Relaxed structures from a DFT study of these cases:
- a layer of atomic H on the Mo(100) surface; 10.1 H atoms/nm²
- subsurface interstitial H under the Mo(100) surface
- inward diffusion of H at the Mo(100) surface
- outward diffusion of H at the Mo(100) surface
- the transition state for diffusion of H into the Mo(100) surface

They can include metastable forms, forms that only their symmetry keeps from distorting, and reference structures, such as a clean host or a free molecule. Many lattices were held, and may come from another functional. Learned potentials proposed many of the starting structures, and made any amorphous part.

A slab (8 H and 56 Mo atoms), relaxed in rev-vdW-DF2 with the first 16 atoms held:
64
Lattice="8.9059 0 0 0 8.9059 0 0 0 22.9" pbc="T T F"
Mo 2.227 0 5.5
Mo 6.679 0 5.5
Mo 0 2.227 5.5
Mo 4.453 2.227 5.5
Mo 2.227 4.453 5.5
Mo 6.679 4.453 5.5
Mo 0 6.679 5.5
Mo 4.453 6.679 5.5
Mo 0 0 7.074
Mo 4.453 0 7.074
Mo 2.227 2.227 7.074
Mo 6.679 2.227 7.074
Mo 0 4.453 7.074
Mo 4.453 4.453 7.074
Mo 2.227 6.679 7.074
Mo 6.679 6.679 7.074
Mo 2.223 -0.001 8.622
Mo 6.678 0 8.619
Mo 0 2.226 8.616
Mo 4.452 2.228 8.623
Mo 2.224 4.454 8.618
Mo 6.679 4.455 8.623
Mo 4.453 6.678 8.618
Mo 8.902 6.682 8.625
Mo 0.002 0.001 10.233
Mo 2.229 2.222 10.218
Mo 6.677 2.223 10.213
Mo 0.002 4.454 10.21
Mo 4.459 4.454 10.219
Mo 2.225 6.679 10.213
Mo 6.678 6.675 10.225
Mo 4.452 8.902 10.217
Mo 8.901 2.238 11.741
Mo 4.441 6.676 11.75
Mo 2.212 0.012 11.782
Mo 4.435 2.221 11.793
Mo 2.242 4.438 11.761
Mo 6.672 4.454 11.786
Mo 0.024 6.687 11.768
Mo 6.678 8.901 11.768
Mo 6.703 2.231 13.328
Mo 0.013 4.445 13.332
Mo 2.291 6.68 13.328
Mo 4.441 8.89 13.338
Mo 8.904 0.058 13.435
Mo 2.19 2.232 13.36
Mo 4.444 4.414 13.376
Mo 6.608 6.653 13.373
H 8.335 7.22 13.611
Mo 2.195 0.15 14.837
Mo 8.854 2.312 14.804
Mo 2.114 4.655 14.837
Mo 4.601 6.455 14.842
Mo 6.471 0.231 14.85
Mo 4.489 1.969 14.913
Mo 6.696 4.463 14.942
Mo 0.265 6.455 15.046
H 0.401 8.442 15.383
H 3.106 1.315 16.034
H 7.732 3.311 15.986
H 7.805 5.556 15.979
H 5.508 5.364 16.112
H 5.657 1.254 16.24
H 1.365 5.641 16.333

A slab (8 H and 56 Mo atoms), relaxed in rev-vdW-DF2 with the first 16 atoms held:
64
Lattice="8.9059 0 0 0 8.9059 0 0 0 22.9" pbc="T T F"
Mo 2.227 0 5.5
Mo 6.679 0 5.5
Mo 0 2.227 5.5
Mo 4.453 2.227 5.5
Mo 2.227 4.453 5.5
Mo 6.679 4.453 5.5
Mo 0 6.679 5.5
Mo 4.453 6.679 5.5
Mo 0 0 7.074
Mo 4.453 0 7.074
Mo 2.227 2.227 7.074
Mo 6.679 2.227 7.074
Mo 0 4.453 7.074
Mo 4.453 4.453 7.074
Mo 2.227 6.679 7.074
Mo 6.679 6.679 7.074
Mo 2.225 -0.001 8.617
Mo 6.679 0 8.616
Mo 0 2.227 8.613
Mo 4.454 2.228 8.624
Mo 2.227 4.453 8.616
Mo 6.68 4.455 8.62
Mo 0 6.678 8.624
Mo 4.455 6.679 8.615
Mo 4.452 -0.001 10.219
Mo 2.228 2.225 10.217
Mo 6.678 2.225 10.218
Mo 0 4.456 10.221
Mo 4.457 4.455 10.219
Mo 2.225 6.681 10.224
Mo 6.682 6.68 10.22
Mo 0.001 8.904 10.22
Mo 0.004 2.237 11.74
Mo 4.452 6.673 11.75
Mo 2.228 0.006 11.771
Mo 6.676 0.001 11.762
Mo 4.435 2.215 11.784
Mo 2.231 4.449 11.752
Mo 6.677 4.451 11.785
Mo 0.011 6.698 11.803
Mo 6.696 2.222 13.344
Mo 0.025 4.458 13.349
Mo 6.667 6.685 13.34
Mo 8.898 0.035 13.353
Mo 2.195 2.232 13.358
Mo 4.441 4.434 13.357
Mo 2.257 6.674 13.356
Mo 4.45 8.89 13.352
Mo 6.662 0.012 14.822
Mo 2.202 0.057 14.81
Mo 8.805 2.329 14.785
Mo 2.185 4.534 14.785
Mo 4.592 6.487 14.804
Mo 4.433 2.08 14.856
Mo 6.698 4.469 14.9
Mo 0.003 6.732 14.954
H 7.793 5.589 15.918
H 7.743 7.813 15.926
H 1.078 7.91 15.923
H 5.613 1.128 15.962
H 3.227 1.173 15.987
H 7.694 3.312 15.989
H 1.137 5.619 15.951
H 5.519 5.388 16.053

A slab (8 H and 56 Mo atoms), relaxed in rev-vdW-DF2 with the first 16 atoms held:
64
Lattice="8.9059 0 0 0 8.9059 0 0 0 22.9" pbc="T T F"
Mo 2.227 0 5.5
Mo 6.679 0 5.5
Mo 0 2.227 5.5
Mo 4.453 2.227 5.5
Mo 2.227 4.453 5.5
Mo 6.679 4.453 5.5
Mo 0 6.679 5.5
Mo 4.453 6.679 5.5
Mo 0 0 7.074
Mo 4.453 0 7.074
Mo 2.227 2.227 7.074
Mo 6.679 2.227 7.074
Mo 0 4.453 7.074
Mo 4.453 4.453 7.074
Mo 2.227 6.679 7.074
Mo 6.679 6.679 7.074
Mo 6.679 -0.001 8.621
Mo 0 2.226 8.612
Mo 4.455 2.227 8.62
Mo 2.228 4.455 8.611
Mo 6.68 4.455 8.622
Mo 4.455 6.678 8.614
Mo 8.904 6.681 8.626
Mo 2.226 8.904 8.619
Mo 2.226 2.221 10.203
Mo 6.677 2.225 10.216
Mo 0 4.455 10.218
Mo 4.46 4.457 10.214
Mo 2.225 6.679 10.227
Mo 6.684 6.678 10.234
Mo 4.452 8.901 10.219
Mo 8.903 8.899 10.23
Mo 8.899 2.231 11.732
Mo 2.239 4.44 11.74
Mo 4.432 2.224 11.781
Mo 6.689 4.465 11.79
Mo 0.017 6.692 11.803
Mo 4.456 6.675 11.752
Mo 2.208 8.9 11.776
Mo 6.674 8.904 11.769
Mo 2.168 2.221 13.311
Mo 6.683 2.231 13.339
Mo 0.033 4.443 13.342
Mo 4.42 8.904 13.34
Mo 8.896 0.025 13.394
Mo 4.462 4.442 13.356
Mo 2.274 6.639 13.361
Mo 6.678 6.694 13.377
H 7.751 7.857 14.679
Mo 2.172 0.077 14.836
Mo 8.836 2.277 14.78
Mo 2.278 4.399 14.775
Mo 4.626 6.53 14.808
Mo 6.399 0.261 14.862
Mo 4.329 2.118 14.907
Mo 6.723 4.467 14.908
Mo 0.181 6.594 14.935
H 7.876 5.537 15.922
H 2.974 1.379 15.993
H 7.747 3.305 15.961
H 5.548 5.42 16.047
H 1.252 5.481 15.964
H 1.158 7.834 15.976
H 5.433 1.246 16.165

A slab (8 H and 56 Mo atoms), relaxed in rev-vdW-DF2 with the first 16 atoms held:
64
Lattice="8.9059 0 0 0 8.9059 0 0 0 22.9" pbc="T T F"
Mo 2.227 0 5.5
Mo 6.679 0 5.5
Mo 0 2.227 5.5
Mo 4.453 2.227 5.5
Mo 2.227 4.453 5.5
Mo 6.679 4.453 5.5
Mo 0 6.679 5.5
Mo 4.453 6.679 5.5
Mo 0 0 7.074
Mo 4.453 0 7.074
Mo 2.227 2.227 7.074
Mo 6.679 2.227 7.074
Mo 0 4.453 7.074
Mo 4.453 4.453 7.074
Mo 2.227 6.679 7.074
Mo 6.679 6.679 7.074
Mo 2.226 0.001 8.621
Mo 6.68 0.005 8.612
Mo 0 2.227 8.616
Mo 4.453 2.226 8.622
Mo 6.681 4.449 8.621
Mo 2.226 4.454 8.615
Mo 0.005 6.679 8.623
Mo 4.448 6.678 8.611
Mo 0.008 0 10.226
Mo 4.449 -0.001 10.229
Mo 2.227 2.227 10.221
Mo 6.679 2.212 10.219
Mo 0.007 4.448 10.218
Mo 4.453 4.451 10.221
Mo 2.242 6.678 10.224
Mo 6.661 6.699 10.182
Mo 2.231 0.003 11.784
Mo 6.679 0.006 11.766
Mo 0.003 2.226 11.759
Mo 4.432 2.212 11.786
Mo 2.236 4.444 11.758
Mo 6.641 4.365 11.803
H 7.296 6.071 11.794
Mo 0.096 6.73 11.799
Mo 4.448 6.678 11.772
Mo 4.456 0.002 13.374
Mo 8.89 0.029 13.39
Mo 2.201 2.22 13.357
Mo 6.68 2.204 13.373
Mo 4.426 4.438 13.378
Mo 0.035 4.452 13.363
Mo 2.266 6.673 13.392
Mo 6.645 6.716 13.42
Mo 6.62 0.049 14.811
Mo 2.167 0.112 14.829
Mo 8.816 2.303 14.804
Mo 2.203 4.496 14.8
Mo 4.586 6.508 14.839
Mo 4.393 2.124 14.87
Mo 6.699 4.45 14.915
Mo 0.043 6.686 14.878
H 0.358 8.551 15.423
H 7.808 5.586 15.9
H 1.229 5.678 15.948
H 5.552 1.129 15.973
H 3.15 1.255 15.997
H 7.715 3.3 15.992
H 5.495 5.36 16.055

A slab (8 H and 56 Mo atoms), relaxed in rev-vdW-DF2 with the first 16 atoms held:
64
Lattice="8.9059 0 0 0 8.9059 0 0 0 22.9" pbc="T T F"
Mo 2.227 0 5.5
Mo 6.679 0 5.5
Mo 0 2.227 5.5
Mo 4.453 2.227 5.5
Mo 2.227 4.453 5.5
Mo 6.679 4.453 5.5
Mo 0 6.679 5.5
Mo 4.453 6.679 5.5
Mo 0 0 7.074
Mo 4.453 0 7.074
Mo 2.227 2.227 7.074
Mo 6.679 2.227 7.074
Mo 0 4.453 7.074
Mo 4.453 4.453 7.074
Mo 2.227 6.679 7.074
Mo 6.679 6.679 7.074
Mo 2.226 0 8.619
Mo 6.68 0.005 8.617
Mo 0 2.229 8.615
Mo 4.453 2.229 8.622
Mo 6.68 4.449 8.615
Mo 2.228 4.454 8.617
Mo 0.005 6.682 8.624
Mo 4.448 6.68 8.612
Mo 0.01 0.005 10.222
Mo 4.448 0.004 10.228
Mo 2.227 2.226 10.221
Mo 6.68 2.239 10.219
Mo 0.004 4.454 10.224
Mo 4.455 4.454 10.223
Mo 2.242 6.682 10.224
Mo 6.657 6.656 10.178
Mo 2.224 0.009 11.785
Mo 6.652 0.078 11.767
Mo 0.004 2.236 11.759
Mo 4.433 2.231 11.784
Mo 2.241 4.45 11.758
Mo 6.678 4.446 11.802
Mo 0.094 6.675 11.797
Mo 4.449 6.681 11.777
H 7.275 7.271 11.795
Mo 4.456 0.003 13.378
Mo 8.89 0.03 13.398
Mo 2.203 2.222 13.36
Mo 6.683 2.229 13.373
Mo 4.432 4.437 13.372
Mo 0.032 4.453 13.362
Mo 2.263 6.673 13.389
Mo 6.641 6.658 13.431
Mo 2.167 0.109 14.828
Mo 6.613 0.058 14.805
Mo 8.82 2.299 14.805
Mo 2.207 4.51 14.799
Mo 4.392 2.126 14.869
Mo 6.687 4.452 14.933
Mo 4.584 6.484 14.853
Mo 0.036 6.681 14.879
H 0.34 8.562 15.406
H 7.815 5.576 15.912
H 5.572 1.146 15.972
H 3.143 1.26 15.995
H 7.727 3.299 15.994
H 1.215 5.672 15.953
H 5.469 5.334 16.085

A slab (8 H and 56 Mo atoms), relaxed in rev-vdW-DF2 with the first 16 atoms held:
64
Lattice="8.9059 0 0 0 8.9059 0 0 0 22.9" pbc="T T F"
Mo 2.227 0 5.5
Mo 6.679 0 5.5
Mo 0 2.227 5.5
Mo 4.453 2.227 5.5
Mo 2.227 4.453 5.5
Mo 6.679 4.453 5.5
Mo 0 6.679 5.5
Mo 4.453 6.679 5.5
Mo 0 0 7.074
Mo 4.453 0 7.074
Mo 2.227 2.227 7.074
Mo 6.679 2.227 7.074
Mo 0 4.453 7.074
Mo 4.453 4.453 7.074
Mo 2.227 6.679 7.074
Mo 6.679 6.679 7.074
Mo 0.022 6.701 8.545
Mo 2.227 0.001 8.625
Mo 6.677 -0.001 8.621
Mo 4.454 2.225 8.628
Mo 8.904 2.217 8.614
Mo 6.67 4.444 8.617
Mo 2.227 4.451 8.618
Mo 4.445 6.677 8.616
Mo 8.901 0.005 10.237
Mo 2.226 2.217 10.224
Mo 6.667 2.219 10.231
Mo 0.011 4.396 10.232
Mo 4.451 4.445 10.228
H 8.396 6.172 10.224
Mo 2.235 6.677 10.238
Mo 6.619 6.689 10.235
Mo 4.446 8.903 10.234
Mo 2.228 0.001 11.787
Mo 4.435 2.218 11.791
Mo 8.903 2.218 11.773
Mo 2.229 4.446 11.772
Mo 6.662 4.438 11.815
Mo 4.436 6.674 11.784
Mo 6.677 8.899 11.784
Mo 0.031 6.722 11.89
Mo 8.902 0.031 13.402
Mo 2.206 2.22 13.369
Mo 6.68 2.21 13.373
Mo 0.018 4.448 13.365
Mo 4.435 4.438 13.376
Mo 2.259 6.669 13.401
Mo 6.655 6.683 13.374
Mo 4.433 8.903 13.38
Mo 6.672 0.049 14.833
Mo 2.194 0.11 14.824
Mo 8.825 2.294 14.812
Mo 2.185 4.519 14.814
Mo 4.568 6.507 14.827
Mo 4.427 2.125 14.869
Mo 6.687 4.47 14.917
Mo 0.042 6.683 14.884
H 8.581 8.569 15.387
H 7.767 5.631 15.916
H 5.61 1.148 15.963
H 3.199 1.225 15.998
H 7.717 3.307 15.975
H 5.477 5.373 16.05
H 1.18 5.644 15.97

A slab (8 H and 56 Mo atoms), relaxed in rev-vdW-DF2 with the first 16 atoms held:
64
Lattice="8.9059 0 0 0 8.9059 0 0 0 22.9" pbc="T T F"
Mo 2.227 0 5.5
Mo 6.679 0 5.5
Mo 0 2.227 5.5
Mo 4.453 2.227 5.5
Mo 2.227 4.453 5.5
Mo 6.679 4.453 5.5
Mo 0 6.679 5.5
Mo 4.453 6.679 5.5
Mo 0 0 7.074
Mo 4.453 0 7.074
Mo 2.227 2.227 7.074
Mo 6.679 2.227 7.074
Mo 0 4.453 7.074
Mo 4.453 4.453 7.074
Mo 2.227 6.679 7.074
Mo 6.679 6.679 7.074
Mo 2.227 0.002 8.622
Mo 6.68 0.008 8.613
Mo 0 2.219 8.611
Mo 4.454 2.226 8.626
Mo 6.672 4.447 8.611
Mo 2.235 4.453 8.611
Mo 0.007 6.688 8.612
Mo 4.446 6.681 8.612
Mo 0.001 0.004 10.226
Mo 4.451 0.002 10.231
Mo 2.231 2.222 10.221
Mo 6.674 2.222 10.227
Mo 0.038 4.417 10.197
Mo 4.452 4.453 10.225
Mo 2.233 6.682 10.227
Mo 6.641 6.715 10.201
H 7.799 5.568 11.058
Mo 2.232 0.006 11.78
Mo 0.001 2.229 11.764
Mo 4.432 2.216 11.792
Mo 6.616 4.393 11.838
Mo 2.234 4.452 11.765
Mo 4.446 6.678 11.774
Mo 0.065 6.755 11.832
Mo 6.682 8.904 11.776
Mo 0.001 0.033 13.391
Mo 4.436 -0.001 13.374
Mo 2.207 2.22 13.365
Mo 6.679 2.202 13.381
Mo 4.425 4.435 13.386
Mo 0.027 4.452 13.361
Mo 2.262 6.676 13.392
Mo 6.653 6.691 13.37
Mo 6.682 0.04 14.827
Mo 2.186 0.107 14.818
Mo 8.829 2.312 14.808
Mo 2.179 4.518 14.807
Mo 4.583 6.522 14.824
Mo 4.427 2.116 14.871
Mo 6.688 4.47 14.916
Mo 0.043 6.685 14.873
H 8.609 8.58 15.374
H 7.771 5.636 15.906
H 5.602 1.123 15.961
H 3.194 1.217 15.997
H 7.722 3.318 15.979
H 5.488 5.383 16.048
H 1.182 5.655 15.964
